Calculated properties

Li4OBrCl in Cmcm, no. 63 by GGA-PBEsol -> mixing enthalpy with respect to I4/mmm Li4OBr2 and I4/mmm Li4OCl2 5.519 meV per atom